[r²SCAN] Si-doped Σ9 (114)[1-10] symmetric tilt grain boundary of fcc Cu, one impurity atom per 1.08 nm² (remark: not checked against measurements): surface segregation energy from a substitutional site in bulk Cu, solute at its most stable site on either fracture surface (negative if bound) = -0.35 eV